[r2SCAN+rVV10] FeNbSe3 (P21/m): formation energy from the elements = -0.73 eV/atom
[DFT-HSE06] Rb₂IrO₂F₄ (C2/m, No. 12): theoretical band-gap energy = 1.82 eV
[DFT-r2SCAN] TiPN3 (P-1): energy separation between the two highest valence bands = 0.69 eV
[DFT-r2SCAN] ordered Ba₀.₂₅Sr₀.₅Ca₀.₂₅ (Fm-3m, No. 225): occupation n_5p per Ba atom = 6.0, mean energy of the filled barium 5p states measured from the Fermi level = -14.62 eV